1. HfTi$_{2}$Sb (Cmcm, #63): HSE06 hybrid DFT (remark: doubtful: it includes the strain energy of another functional's geometry) energy of formation -0.48 eV/atom